DFT-r2SCAN run on TiNb4WC4 [P-1], titanium-site hafnium (Hf(Ti)), on 1 of 4 sublattice sites finished: lattice parameter along the a axis = 3.136 Å, unit-cell parameter b = 5.432 Å, unit cell dimension c = 7.627 Å, average bond length at the dopant site (6 nearest neighbors) = 2.256 Å, change in average atomic volume = 0.925 %
DFT-r2SCAN run on In2PSb [P21/m] finished: lattice parameter along the a axis = 3.198 Å, unit-cell parameter b = 5.586 Å, unit cell dimension c = 10.88 Å, ρ = 6.534 g cm⁻³, mean nearest-neighbour (NN) spacing = 2.801 Å, β (conventional cell) = 90.22 degrees